When SrNiS2 [P4/nmm] is calculated with DFT-r2SCAN, the shortest Ni–S distance is 2.28 Å and the shortest Sr–S distance is 2.98 Å.

When FePd3 [R-3m] is calculated with DFT-r2SCAN, the shortest Fe–Pd distance is 2.60 Å and the d_NN(Pd–Pd) is 2.76 Å.

When Rb2AgF6 [C2/m] is calculated with DFT-r2SCAN, the shortest Ag–F distance is 1.93 Å and the shortest Rb–F distance is 2.89 Å.

We ran DFT-r2SCAN on NbPt12In3 [P4/mmm] and found that its shortest Nb–Pt distance is 2.76 Å, its d_NN(Pt–Pt) is 2.76 Å and its shortest Pt–In distance is 2.81 Å.